DFT results

At the r2SCAN meta-GGA level, the (111) surface of Hf2CuGe4 in Cmcm shows a γ_surf of 1.52 J m-2. At the r2SCAN meta-GGA level, V₃SeCl₇ (101̄0) in P6₃mc shows a γ_surf of 0.37 J m-2. At the r2SCAN meta-GGA level, TaVW (1 0 2) in I4mm shows a γ_surf of 3.01 J m-2. At the r²SCAN+U level, the (114) surface of EuMoO4 in I41/a shows a γ_surf of 0.66 J m-2. At the r2SCAN meta-GGA level, Zr₂ON₂ (4 0 1) in C2/m shows a γ_surf of 1.38 J m-2. At the r²SCAN+rVV10 level, NP-LaPdSn (2 1 0) shows a γ_surf of 1.15 J m-2. At the r2SCAN meta-GGA level, Mg₁₆ZrTi₇O₃₂ (1 0 1̄) in C2 shows a γ_surf of 2.03 J m-2. According to r2SCAN meta-GGA, Pd₅B₂ (3 1 0) in C2/c has a γ_surf of 1.62 J m-2. At the r2SCAN meta-GGA level, CaCoC₂ (1 0 2) in Amm2 shows a γ_surf of 1.18 J m-2. According to r²SCAN+rVV10, ScTiSb (0 0 1) in I4/mmm has a γ_surf of 1.10 J m-2. At the r2SCAN meta-GGA level, HfCoGa (303̄2) in P6̄2m shows a γ_surf of 2.12 J m-2. At the DFT (PBEsol) level, Ca₃Ni₂Ge₃ (0 1 0) in Cmcm (no spin) shows a γ_surf of 0.65 J m-2. According to r²SCAN+rVV10, fcc indium (1 1 1) has a γ_surf of 0.50 J m-2. Experiment gives In (I4/mmm) a mean surface energy of 0.674 J/m² (high temperature, near melting point). According to r2SCAN meta-GGA, HoAgTe₂ (1 0 2) in P4̄2₁m has a γ_surf of 0.44 J m-2. At the r²SCAN+rVV10 level, K₂Nb₃Br₉ (1 3 0) in C2/m (remark: perhaps lowered by a distortion) shows a γ_surf of 0.24 J m-2. According to r²SCAN+U, TiVO₄ (1 1 1) in C222₁ has a γ_surf of 0.76 J m-2.